{"compound": "SiH₃Cl on hydroxylated monoclinic HfO₂(1̄11) with 2.3 terminal and 2.3 bridging OH per nm²", "system": "non-dissociative adsorption, θ = 0.76 nm⁻²", "method": "r2SCAN+rVV10", "remark": "partly dissociated, with a bond stretched by over 18%; at best metastable, as a reacted form is lower in r2SCAN+rVV10", "deformation energy of the surface [eV]": 1.29, "deformation energy of the adsorbate [eV]": 2.96, "interaction energy of the deformed adsorbate and surface [eV]": -5.73, "nonlocal dispersion term of the adsorption energy [eV]": -0.35, "zero-point energy change on adsorption [eV]": 0.09, "highest harmonic wavenumber of the adsorbate [cm-1]": 2316}
{"compound": "surface reaction Ru(PF₃)₄_ads → Ru(PF₃)₃_ads + PF₃_ads over Ru(0001)", "method": "r2SCAN+rVV10//rev-vdW-DF2", "remark": "this method puts whole depositions too far uphill", "reaction energy (each species adsorbed separately) [eV]": -1.18}
{"compound": "gas-phase reaction Lu(OiPr)3 → Lu(OH)(OiPr)2 + propene", "method": "PBE0-D3(BJ)", "remark": "not checked against measurements", "activation enthalpy at 298 K (one step) [kJ/mol]": 268.7, "activation entropy at 298 K and 1 bar (one step) [J/(mol K)]": -14}
{"compound": "Si dangling bond (backed by three N) with added Cl near the interface of SiO2 on Si3N4", "system": "depth in a-Si₃N₄ = 6.8 Å, relative to interface 1", "method": "r2SCAN meta-GGA", "remark": "one site in one model; shallow levels aren't counted; a lower structure may be missing", "stable charge across the gap of amorphous Si3N4 [e]": 0.00}
{"compound": "amorphous indium gallium zinc oxide with an atomic ratio of In:Ga:Zn = 3:1:1", "system": "In atom (bonded to 5 O at 2.10 to 2.25 Å), defect-free quenched configuration #2", "method": "r2SCAN with semicore states", "remark": "such values missed their lab check, which had only other elements; a learned potential made the glass", "quadrupole coupling C_Q of ¹¹⁵In [MHz]": -195}
{"compound": "Cu₂O(100) with a bridging OH density of 5.6 nm⁻², as a model of the native oxide on Cu", "system": "reaction O-H* + HfCp2Cl2 → O-Hf(C5H5)2Cl* + HCl (HfCp2Cl2 = dichlorobis(cyclopentadienyl)hafnium), at a gas pressure of 10 Pa, in a 1.43 nm² simulation cell", "method": "transition-state theory on r2SCAN+rVV10", "remark": "this method missed its lab check on sticking probabilities", "Arrhenius activation energy of the reaction from the adsorbed state (250 °C) [eV]": 0.50, "log10 of the prefactor of the reaction from the adsorbed state in s⁻¹ (250 °C)": 12.8, "log10 of the rate constant of the reaction from the adsorbed state in s⁻¹ (250 °C)": 8.0, "log10 of the reverse rate constant in s⁻¹ (250 °C)": 11.0, "log10 of the reaction probability per collision (250 °C)": -0.1}
{"compound": "amorphous SiO₂ with 4.1 F atoms/nm²", "system": "C atom (in C2H4O; bonded to 3 H and C) of reacted MeCHO (inserted into a surface Si-O bond), surface coverage 0.69 nm⁻²", "method": "r2SCAN on r2SCAN+rVV10 geometries", "remark": "one small patch, and a learned potential made the glass; the surface is metastable, as it has a lower form; other products may be lower", "Bader charge of C (ground state) [e]": 0.10, "Bader charge of C (with the core hole, counting its charge) [e]": -1.12, "adsorbate's gain of Bader electrons with the core hole (which overstates the charge transfer)": 0.16}
{"compound": "gas-phase dipolar dissociation e⁻ + Mo(O₂CH) → Mo⁺ + O₂CH⁻ + e⁻", "method": "r2SCAN-D4//ωB97X-D3(BJ)", "remark": "not checked against measurements", "thermochemical threshold energy at 0 K [eV]": 7.67}
{"compound": "amorphous indium gallium zinc oxide with an atomic ratio of In:Ga:Zn = 4:2:3", "system": "Ga atom (bonded to 4 O; 3.86 Å from the defect) at interstitial H (charge -1; as H on metal; nearest metals Ga at 1.6 Å, Zn at 2.0 Å, In at 2.7 Å, Zn at 3.0 Å and Zn at 3.3 Å)", "method": "r2SCAN meta-GGA", "remark": "not checked against measurements; a learned potential made the glass; usually not the lowest form at this charge; without the cell's charged background, about 0.2 eV higher per unit of positive charge; with the core hole its sign may differ", "initial-state Ga 1s binding-energy shift (relative to its element's mean in the defect-free film) [eV]": -0.65, "initial-state Ga 1s binding-energy shift (relative to the same atom without the defect) [eV]": -0.03}
{"compound": "gas-phase ligand exchange MoH2Cp2 + SiH3N(CH3)2 → MoH(N(CH3)2)Cp2 + SiH4", "method": "ωB97M-V//ωB97X-D3(BJ)", "remark": "not checked against measurements", "reaction enthalpy at 298 K [kJ/mol]": 88.6, "Gibbs energy of reaction at 100 °C and 1 bar [kJ/mol]": 100.6, "Gibbs energy of reaction at 200 °C and 1 bar [kJ/mol]": 103.9, "Gibbs energy of reaction at 300 °C and 1 bar [kJ/mol]": 107.2, "Gibbs energy of reaction at 400 °C and 1 bar [kJ/mol]": 110.4}
{"compound": "aqueous [InCl6]³⁻", "system": "octahedral, singlet", "method": "ωB97M-V/SMD//B3LYP-D4 with no outer waters", "lowest Wiberg bond order from In to Cl": 0.49, "highest Wiberg bond order from In to Cl": 0.50}
{"compound": "wurtzite GaN co-doped with Ca (8.33% of cation sites) and Hf (8.33% of cation sites)", "system": "no applied stress, one SQS realization with cell contents Ga₄₀Ca₄Hf₄N₄₈, uniformly poled (one domain)", "method": "DFT-LDA", "remark": "not checked against measurements", "elastic constant C11 [GPa]": 301, "elastic constant C12 [GPa]": 137, "elastic constant C13 [GPa]": 113, "elastic constant C33 [GPa]": 301, "elastic constant C44 [GPa]": 79}
{"compound": "aluminum nitride", "system": "Ir(Al) defect, defect charge +2, concentration 1e20 cm⁻³, carrier-phonon scattering not included", "method": "HSE06 (partly with r2SCAN force constants) + T-matrix and Boltzmann transport", "remark": "the same calculation in r2SCAN missed its lab check on dopants that give free carriers; from a small supercell, whose images affect the defect strongly", "mean phonon-defect scattering rate from the mass change alone (2 THz) [ns⁻¹]": 8.5, "mean phonon-defect scattering rate from the mass change alone (3 THz) [ns⁻¹]": 170, "mean phonon-defect scattering rate from the mass change alone (4 THz) [ns⁻¹]": 510, "mean phonon-defect scattering rate from the mass change alone (6 THz) [ns⁻¹]": 84, "mean phonon-defect scattering rate from the mass change alone (8 THz) [ns⁻¹]": 58, "mean phonon-defect scattering rate from the mass change alone (12 THz) [ns⁻¹]": 76}
{"compound": "silicon", "system": "(Se(Si)–Hᵢ) defect complex, charge +1, atom: Se with 4 Si at 2.44 to 3.15 Å, part of the defect", "method": "PBEsol ΔSCF on r2SCAN geometries", "remark": "such values missed their lab check, which had only other elements; one k-point can split like atoms by about 0.3 eV; less sure, as charge may have moved towards the hole", "core-level Se 3d binding-energy shift (relative to Se on Si's site at charge 0) [eV]": 0.46}
{"compound": "organosilicate glass (SiCOH) with two methyl groups to three Si (modelled as Si27C18O45H54)", "system": "reaction Si-CH3 + HBr → Si-Br + CH4 of one molecule with one Si-CH3 bond, at one 1.84 Å bond picked as typical, with the attacked Si bonded to 3 O and 1 C, and the leaving C to 3 H and 1 Si at angles of 110°, 112° and 112° to the bond, in the product", "method": "r2SCAN+rVV10", "remark": "the glass is a bond-switching model", "distance from the attacked Si to the molecule's Br [Å]": 2.20}
{"compound": "hydroxylated β-Ga2O3(010), with 5.8 terminal OH and 5.8 bridging OH per nm², after replacing 5.8 OH per nm² by Br", "system": "1.37 nm² cell", "method": "HSE06//r2SCAN+rVV10", "shift of the vacuum level from the unmodified surface (against the potential deep in the slab) [eV]": 1.14}